Simulation summary

| Formula | Case | Theory | Ge-Cl distance at the transition state (a bond that the reaction forms) [Å] | Ge-H distance at the transition state (a bond that the reaction forms) [Å] | Chlorine–hydrogen separation in the transition state for the bond that breaks [Å] | TS bond distance of the Ge–Ge bond cleaved in the reaction [Å] | Lower bound on the imaginary frequency of the transition state [cm-1] |
|---|---|---|---|---|---|---|---|
| Ge(111), with one H on each top Ge atom | etch step (*Ge)GeHCl2 + HCl(g) → *GeH + GeHCl3(g) (HCl breaking the last Ge-Ge back bond), 1.25 nm² cell | r2SCAN+rVV10 | 2.74 | 1.80 | 1.87 | 2.83 | 647 |